{"compound": "Zr3Pd2Ni2P4", "space_group": "Pm", "method": "MACE-MPA-0 (machine-learned potential)", "volume [Å³ per atom]": 15.9}